DFT results

Calculations on ThTl3 (#221) with linear response in PBEsol, with spin-orbit coupling yield an electron-phonon coupling λ, with spin-orbit coupling of 0.56.
With linear response in PBEsol, with spin-orbit coupling, we obtain for Hf2Nb9Tc (Pmm2) an electron-phonon coupling λ, with spin-orbit coupling of 1.16.
Calculations on LaBi2 (#12) with linear response in PBEsol, with spin-orbit coupling yield an electron-phonon coupling λ, with spin-orbit coupling of 0.40.